DFT results

r2SCAN run on Si0.5Ge0.5(100)-(2×1) with one H per dimer atom plus 13.1 additional O per nm², recoil ejection of SiO from the surface, SiO incl. shared ligands, outward surface-normal kick, 3 Si-O, 1 O-Si surface bonds, Si 4.83 Å below the top atom, 1.22 nm² cell, 0 K finished: mean silicon-oxygen bond length to the surface before the kick = 1.62 angstrom, d(O–Si) for the bond to the surface before the kick = 1.65 angstrom, intragroup Si-O bond length before the kick = 1.62 angstrom, pre-recoil total Bader charge of the fragment = 1.60 e, pre-recoil average Bader net charge of the oxygen atoms bonded to it = -1.63 e